DFT results

formula	symmetry	case	functional	result
ZnScGaSe2STe	No. 1	-	r2SCAN	Γ-point frequency of the computational cell's topmost phonon branch 339.9 1/cm; E_mix (ref. ZnScGaSe3Te and ZnScGaS3Te, both P1) 3.624 meV per atom
GaAl5SbAs5	No. 156	-3% biaxial strain parallel to (0001)	TPSSh	mean atomic volume 23 Å3/atom
TaNb5N3	No. 8	-	PET-OMat-S (machine-learned potential)	B_0 245 GPa
Si6C3Sn2Ge	No. 42	-	LDA	heat of formation 0.4 eV/atom